With r²SCAN, we obtain for Ti solute at the Σ13 (510)/[001] symmetrical tilt grain boundary of fcc Cu (substituting on the most compressed Cu site, one solute atom per 0.98 nm²) (remark: this method missed its lab check) an E_seg vs. substitutional solute in bulk Cu (E_seg < 0: segregation favored) of 0.63 eV.